Computed values

When Hf3SSe2Te3 (P3m1) is calculated with r²SCAN, the density of states within about 0.2 eV of the Fermi level is 0.140 states/eV per atom.
We ran optB88-vdW on Y3ScC2Te2 (P3m1) and found that its density of states within about 0.2 eV of the Fermi level is 0.193 states/eV per atom.
We ran HSE06 on TiAl2Si (I-4m2) and found that its density of states within about 0.2 eV of the Fermi level is 0.139 states/eV per atom.
We ran r²SCAN on CaRhSn5 (P4/mmm) and found that its density of states within about 0.2 eV of the Fermi level is 0.326 states/eV per atom.
We ran BLYP on MnRhF6 (R-3) (using the CoRhF6 cell parameters) and found that its density of states within about 0.2 eV of the Fermi level is 0.629 states/eV per atom, its spin polarisation near the Fermi level is 100 % and its largest spin moment on one atom is 3.512 μB.
We ran r²SCAN on TaRu3 (P63/mmc) and found that its density of states within about 0.2 eV of the Fermi level is 1.163 states/eV per atom.
We ran r²SCAN on Zr2CuAl2 (P4/mbm) (using the Zr2AuAl2 cell parameters) and found that its density of states within about 0.2 eV of the Fermi level is 0.428 states/eV per atom.
We ran LDA on AlB3N3As (R3m) and found that its density of states within about 0.2 eV of the Fermi level is 0.106 states/eV per atom.
When Sc2HfAu (P4/mmm) (using the Sc2HfCu cell parameters) is calculated with r²SCAN, the density of states within about 0.2 eV of the Fermi level is 0.955 states/eV per atom and the mean Fermi velocity is 2.990 10⁵ m/s.
When Ba2Zn2SiPb (P-6m2) (+2.25% [1-100]/[11-20] shear strain) is calculated with optB86b-vdW, the density of states within about 0.2 eV of the Fermi level is 0.343 states/eV per atom, the energy relative to the unstrained cell is 1.421 meV/atom and the shear stress is 0.651 GPa.
We ran HSE06 on Nb8Tl (Fmmm) (using the Nb8Al cell parameters) and found that its density of states within about 0.2 eV of the Fermi level is 0.664 states/eV per atom.
When W5Cu (P4/mmm) (using the Nb5Cu cell parameters) is calculated with HSE06, the density of states within about 0.2 eV of the Fermi level is 0.471 states/eV per atom.
We ran rSCAN on NbWMo2 (P4/mmm) and found that its density of states within about 0.2 eV of the Fermi level is 0.464 states/eV per atom and its mean Fermi velocity is 7.505 10⁵ m/s.
We ran r²SCAN on Si4C3Ge (Pmm2) (+1% equibiaxial strain in (001)) and found that its density of states within about 0.2 eV of the Fermi level is 0.092 states/eV per atom and its mean in-plane stress, positive in tension is 2.982 GPa.
We ran r2SCAN+SOC on Ta2CrIr (P4/mmm) and found that its density of states within about 0.2 eV of the Fermi level is 0.650 states/eV per atom.
When HfTaNbC3 (I4mm) is calculated with r²SCAN, the density of states within about 0.2 eV of the Fermi level is 0.302 states/eV per atom, the Drude plasma energy (mean over directions) is 6.518 eV, the Drude plasma energy (in the basal plane) is 6.370 eV, the Drude plasma energy (along c) is 6.803 eV, the resistivity times mean free path, ρλ (mean over directions) is 9.395 10⁻¹⁶ Ω m² and the resistivity times mean free path, ρλ (in the basal plane) is 9.835 10⁻¹⁶ Ω m².
We ran PBEsol+SOC on Ir2RhAl3 (Cmmm) (+1% equibiaxial strain in (001)) and found that its density of states within about 0.2 eV of the Fermi level is 0.364 states/eV per atom.
We ran rVV10 on WReTe4 (R3m) and found that its density of states within about 0.2 eV of the Fermi level is 0.578 states/eV per atom.
When WAl5 (R32) (uniaxial strain ∥ [1-100]: +3.6%) is calculated with HSE06, the density of states within about 0.2 eV of the Fermi level is 0.221 states/eV per atom, the energy relative to the unstrained cell is 9.225 meV/atom and the uniaxial stress, positive in tension is 5.087 GPa.
When Si3Te4 (R-3m) is calculated with r2SCAN+rVV10 (remark: doubtful), the density of states within about 0.2 eV of the Fermi level is 0.391 states/eV per atom.
When TaSnSSe3 (P3m1) is calculated with HSE06, the density of states within about 0.2 eV of the Fermi level is 0.465 states/eV per atom.
When C54 TiGe2 (Fddd) (uniaxial strain ∥ [001]: -0.5%) is calculated with PBEsol, the density of states within about 0.2 eV of the Fermi level is 0.354 states/eV per atom, the energy relative to the unstrained cell is 0.294 meV/atom and the uniaxial stress, positive in tension is -1.423 GPa.
We ran HISS on Mg4LaSi3 (P4/mmm) and found that its density of states within about 0.2 eV of the Fermi level is 0.223 states/eV per atom.
When HfS (P63/mmc) is calculated with PBEsol, the density of states within about 0.2 eV of the Fermi level is 0.291 states/eV per atom and the mean Fermi velocity is 5.033 10⁵ m/s.
We ran optB86b-vdW on Zr2Zn (I4/mmm) and found that its density of states within about 0.2 eV of the Fermi level is 1.094 states/eV per atom and its mean Fermi velocity is 3.281 10⁵ m/s.
We ran r²SCAN on Ta3W (Pm-3n) and found that its density of states within about 0.2 eV of the Fermi level is 1.085 states/eV per atom.
When SrMgRh2N2 (P4/mmm) is calculated with WC, the density of states within about 0.2 eV of the Fermi level is 0.489 states/eV per atom.
We ran MS2 on NbO (P-6m2) and found that its density of states within about 0.2 eV of the Fermi level is 0.494 states/eV per atom and its mean Fermi velocity is 6.321 10⁵ m/s.
We ran r²SCAN on Co4Cu5 (I4/mmm) (remark: doubtful: the cell isn't fully relaxed) and found that its density of states within about 0.2 eV of the Fermi level is 0.687 states/eV per atom, its spin polarisation near the Fermi level is -58.48 % and its largest spin moment on one atom is 1.954 μB.
When BaIn2 (Imma) (-1.5% equibiaxial strain in (001)) is calculated with PBEsol, the density of states within about 0.2 eV of the Fermi level is 0.267 states/eV per atom, the energy relative to the unstrained cell is 2.844 meV/atom and the mean in-plane stress, positive in tension is -0.995 GPa.
When ZnPd2In (P4/mmm) is calculated with LDA, the density of states within about 0.2 eV of the Fermi level is 0.422 states/eV per atom, the mean Fermi velocity is 6.646 10⁵ m/s, the shear modulus (Hill average) is 53.42 GPa, the Young's modulus (Hill average) is 144.9 GPa, the Poisson's ratio (Hill average) is 0.357 and the longitudinal speed of sound in a polycrystal is 4.705 km/s.
We ran PBEsol on TaFePtPd (I-4m2) and found that its density of states within about 0.2 eV of the Fermi level is 1.094 states/eV per atom, its mean Fermi velocity is 2.430 10⁵ m/s, its spin polarisation near the Fermi level is -68.75 %, its shear modulus (Hill average) is 98.48 GPa, its Young's modulus (Hill average) is 260.3 GPa and its elastic constant C11 is 327.9 GPa.